[GGA-PBE] CdMg (Pmma, no. 51), Cd-site Al, substituted fraction x = 1/16: mean distance between the dopant and its 12 nearest neighbours = 3.094 Å, lattice volume change on a per-atom basis = -0.615 %
[r²SCAN] bct indium, substitutional Cd, substituted fraction x = 1/27: mean distance between the dopant and its 12 nearest neighbours = 3.310 Å, lattice volume change on a per-atom basis = -0.409 %
[GGA-PBEsol] CsI6PtRb (F-43m, no. 216), Rb-site Sr, substituted fraction x = 1/4 (remark: doubtful: the cells may differ in a second way, such as a distortion that only some of them made, so their differences needn't come from the stated change): mean distance between the dopant and its 12 nearest neighbours = 3.829 Å
[r²SCAN] AlIn (P4/mmm, no. 123), In-site Zn, substituted fraction x = 1/16: mean distance between the dopant and its 12 nearest neighbours = 2.998 Å
[r²SCAN] NaSn5 (P-421m, no. 113), Na-site Cd, substituted fraction x = 1/4: mean distance between the dopant and its 12 nearest neighbours = 3.612 Å, lattice volume change on a per-atom basis = 0.354 %
[GGA-PBE] L12 AlCu3 (Pm-3m, no. 221), Cu-site Cd, substituted fraction x = 1/24: mean distance between the dopant and its 12 nearest neighbours = 2.713 Å, lattice volume change on a per-atom basis = 2.263 %